Computed values

With rMS-RPBEl, we obtain for W substituting for Sc in Mg6LaSc (space group P4/mmm) (1 in 4) a mean density of states in a window of roughly ±0.4 eV centred on E_F of 0.606 states/eV per atom. With r2SCAN, we obtain for a Mo atom occupying a Cr lattice site (MoCr) in CrN2W (space group Cm, no. 8) (1 in 8) a mean density of states in a window of roughly ±0.4 eV centred on E_F of 0.374 states/eV per atom, a spin polarization P close to the Fermi level of -0.86 %, a total spin moment per cell of 1.751 μ_B and a maximum local spin moment of 3.037 μ_B. With r2SCAN+SOC, we obtain for a Se atom occupying a P lattice site (SeP) in P3Ti4 (space group I-43d, no. 220) (1 in 12) a mean density of states in a window of roughly ±0.4 eV centred on E_F of 0.691 states/eV per atom. With LDA, we obtain for an Al atom occupying a Si lattice site (AlSi) (site 1 of 2) in Ca3N3Ni4Si4 (space group I4/mmm, no. 139) (12.5% Al) a mean density of states in a window of roughly ±0.4 eV centred on E_F of 0.269 states/eV per atom. With r2SCAN, we obtain for Pt substituting for Ag (site 6 of 6) in Ag2Cu (space group P3m1) (1 in 24) a mean density of states in a window of roughly ±0.4 eV centred on E_F of 0.266 states/eV per atom. With r2SCAN+D3(BJ), we obtain for SeTa2 (space group P4/nmm, no. 129) a mean density of states in a window of roughly ±0.4 eV centred on E_F of 0.563 states/eV per atom. Calculations on an Ag atom occupying a Ni lattice site (AgNi) (6-fold site) in CaInNi5 (space group C2/m, no. 12) (1 in 30) with PBEsol yield a mean density of states in a window of roughly ±0.4 eV centred on E_F of 1.024 states/eV per atom, a spin polarization P close to the Fermi level of -17.36 %, a total spin moment per cell of 4.782 μ_B and a maximum local spin moment of 0.299 μ_B. Calculations on Sr3Ag9Zn2 (space group Immm) with r2SCAN yield a mean density of states in a window of roughly ±0.4 eV centred on E_F of 0.367 states/eV per atom. Calculations on LaPdTl (space group P31m, no. 157) with PBEsol yield a mean density of states in a window of roughly ±0.4 eV centred on E_F of 0.647 states/eV per atom. Calculations on a Ni atom occupying a Cu lattice site (NiCu) (site 2 of 2) in Cu6InSn (space group P-6m2, no. 187) (1 in 18) with TASK (remark: doubtful) yield a mean density of states in a window of roughly ±0.4 eV centred on E_F of 0.277 states/eV per atom. With BEEF-vdW, we obtain for Ag4AuGa (space group Amm2, no. 38) a mean density of states in a window of roughly ±0.4 eV centred on E_F of 0.267 states/eV per atom. Calculations on L12 Pt3Sn (space group Pm-3m, no. 221) with SG4 yield a mean density of states in a window of roughly ±0.4 eV centred on E_F of 0.351 states/eV per atom. With HSEsol, we obtain for a Ge atom occupying a Si lattice site (GeSi) (next to 6 Sc and 3 Zr) in ScSiZr (space group P31m, no. 157) (1 in 18) a mean density of states in a window of roughly ±0.4 eV centred on E_F of 0.760 states/eV per atom. Calculations on AsSb2Te2 (space group C2/m, no. 12) with r2SCAN yield a mean density of states in a window of roughly ±0.4 eV centred on E_F of 0.192 states/eV per atom. Calculations on a neutral Fe-on-Ta antisite in Ta4FeP (space group P4/mcc) (24-atom cell) with HSE06 yield a mean density of states in a window of roughly ±0.4 eV centred on E_F of 0.513 states/eV per atom, a spin polarization P close to the Fermi level of 8.90 %, a total spin moment per cell of 11.32 μ_B and a maximum local spin moment of 3.239 μ_B. Calculations on neutral Pd on the Rh site (PdRh) in Pd7Rh2 (space group P-31m, no. 162) (27-atom cell) with HISS yield a mean density of states in a window of roughly ±0.4 eV centred on E_F of 1.096 states/eV per atom.